Calculated properties

Formula & Symmetry & System & Method & Energy relative to the unstrained structure [meV atom⁻¹] & Shear stress τ [GPa] \\
\hline
Mg2BeHgZn2Te6 & No. 5 & +2.25% shear, axes [100] and [010] & PBEsol & 1.041 & 0.503 \\